PBEsol run on AuLaSO₂ in #4, -1.2% biaxial strain in the (001) plane (remark: without LO-TO splitting) finished: ω_max(Γ) = 574 cm-1
HSE06+D3(BJ) run on GaSe (gallium(II) selenide) in #12 finished: ω_max(Γ) of the simulation cell = 319.3 cm-1
PET-OMat-S (machine-learned potential) run on In₂AuSrGe in #107, +0.5% uniaxial strain along [110] finished: lowest optical phonon frequency at Γ (imaginary shown as negative) = 49.08 cm-1
r²SCAN+SOC run on ZrLiSe₂ in #164, -0.75% uniaxial strain along [0001] finished: near-Fermi-level density of states (DOS, window half-width ≈ 0.2 eV) = 0.409 states/eV per atom, average vF = 5.130 10⁵ m/s, ΔE vs. the undeformed cell = 0.311 meV atom⁻¹, applied uniaxial stress (σ > 0 for tension) = -0.663 GPa
PET-MAD-S 1.6 (machine-learned potential) run on Hf2Ir in I4/mmm (remark: without LO-TO splitting) finished: ω_max(Γ) = 176 cm-1
r2SCAN run on BaNa₄P₂ in #166 (remark: without LO-TO splitting) finished: ω_max(Γ) = 250 cm-1
r²SCAN+D3(BJ) run on PtVS₂Se₂ in #156 finished: magnetization M = 0.18 μB per atom
PBEsol run on BeCaPH in #156 finished: Debye temperature from elastic constants = 686.2 K
AM05 run on PbNi₅ in #155, on the lattice of Pd5Pb finished: calculated E_gap = 0.00 eV
r2SCAN run on TiNb₃Ta₂C₆ in #156 finished: near-Fermi-level density of states (DOS, window half-width ≈ 0.4 eV) = 0.324 states/eV per atom
HISS run on CdCa₂O₃ in #71 finished: calculated direct band gap = 2.777 eV
MACE-MPA-0 (machine-learned potential) run on W2IrNi in Pmm2 finished: E_f = -0.11 eV atom⁻¹
r2SCAN run on Rh₃YB₂ in #191 finished: lowest optical phonon frequency at Γ (imaginary shown as negative) = 96.97 cm-1, phonon contribution to the basal-plane electrical resistivity at 300 K = 78.65 μΩ·cm, phonon contribution to the c-axis resistivity at 300 K = 13.99 μΩ·cm, electron-phonon coupling strength λ = 0.730, electronic mean free path at T = 300 K = 4.926 nm
r2SCAN run on Sb₃Se₂ in #166, -1.2% biaxial strain in the (0001) plane (remark: without LO-TO splitting) finished: ω_max(Γ) = 189 cm-1
mBEEF run on Sc₂SbSe in #160 finished: atomic volume = 23.3 Å3/atom
AM05 run on L10 CuAu, +2% uniaxial strain along [100] (remark: without LO-TO splitting) finished: ω_max(Γ) = 204 cm-1